Simulation summary

Task: estimate the HSE06 result for wurtzite-type Al0.83Sc0.17N with charge-balanced vacancy concentrations of 2.08% on the cation sublattice and 2.08% on the N sublattice (stress-free, one quasi-random Al39Sc8N47 cell).
Answer: longitudinal acoustic velocity along c (open circuit) 9.42 km/s

Task: estimate the HSE06 result for wurtzite Ga0.75Sc0.25N with Y on 12.5% of the cation sites (stress-free, one quasi-random Ga30Sc12Y6N48 cell) (remark: not checked against measurements).
Answer: longitudinal acoustic velocity along c (open circuit) 6.75 km/s